First-principles data

| crystal | space group | system | theory | ⟨ε⊥⟩ [%] |
|---|---|---|---|---|
| Mn3CoFe6Ni6 | I4mm | +1.5% uniaxial strain along [001] | DFT (PBEsol) | -0.403 |